First-principles data

Q: What does SevenNet-0 (machine-learned potential) give for tetragonal TiVO₄ in #119 (Imm2 starting structure)?
A: The energy per atom referenced to the Pmc21 structure is -4.69 meV/atom.

Q: What does Stillinger-Weber (force field) give for trigonal CdZnSe₂ in #156?
A: The energy per atom referenced to the Pmc21 structure is 9.96 meV/atom.

Task: estimate the PBE result for rhombohedral MgZnO₂ in #166.
Answer: energy per atom referenced to the Pmc21 structure 43.90 meV/atom

Task: estimate the MACE-MPA-0 (machine-learned potential) result for CdZnO2 in P3m1.
Answer: energy per atom referenced to the Pmc21 structure 33.66 meV/atom